First-principles data

| Formula | Space group | Method | ⟨d$_{NN}$⟩ (Al site, 6-fold coordination) [Å] |
|---|---|---|---|
| Bi2AlS4Cl | C2/m | DFT (r2SCAN) | 2.462 |